DFT results

[r2SCAN with HSE06 band edges] alpha-quartz GeO2 [P3121], Fe on Ge's site (remark: less sure for a partly filled d or f shell; the host's gap may be too narrow; this method missed its lab check): E(0/1+) - E_VBM = 1.67 eV, E_CBM - E(0/1+) = 3.81 eV, E(1-/0) - E_VBM = 2.92 eV, E_CBM - E(1-/0) = 2.57 eV
[HSE06] an adatom of Ni on free-standing monolayer 1T-ZrS2 (remark: depends on the cell's size; such values missed their lab check): E(1-/0) - E_VBM = 2.12 eV, E_CBM - E(1-/0) = -0.07 eV, vacuum-referenced (0/-1) charge transition level = -4.99 eV, E(2-/1-) - E_VBM = 2.49 eV, E_CBM - E(2-/1-) = -0.44 eV, vacuum-referenced (-1/-2) charge transition level = -4.62 eV
[r2SCAN with HSE06 band edges] alpha-gallium(III) oxide, Ni_Ga (remark: less sure for a partly filled d or f shell; the host's gap may be too narrow; this method missed its lab check): E(0/1+) - E_VBM = 1.97 eV, E_CBM - E(0/1+) = 2.67 eV, E(1-/0) - E_VBM = 2.32 eV, E_CBM - E(1-/0) = 2.32 eV
[DD-r2SCAN] 4H-silicon carbide, B_C-O_i associate, lowest-energy configuration for each charge state (remark: not checked against measurements): E(1-/1+) - E_VBM = 1.98 eV, pressure coefficient of the (+1/-1) transition level relative to the valence band maximum = 7 meV/GPa, pressure coefficient of EC − ε(+1/-1) = -4 meV/GPa